Simulation summary

slab model of the tetragonal HfO2 (001) surface (P42/nmc, free-standing, 6 cation layers), indexed on a 3.6 × 3.6 × 5.2 Å cell, with 1 NH3 taken up on each face per 25 Å² cell
functional: HSE06 on r²SCAN+rVV10 geometries
remark: not checked against measurements; the film left that phase as it relaxed, and what it became depends on the search
slab energy in excess of the bulk crystal and free NH3 at 0 K, divided by the total area of both surfaces: 0.418 J m⁻²
formation energy relative to monoclinic P21/c bulk and gas-phase NH3 at 0 K: 265.3 meV per cation
adsorption energy per NH3 relative to the bare film (negative if favorable): -1.445 eV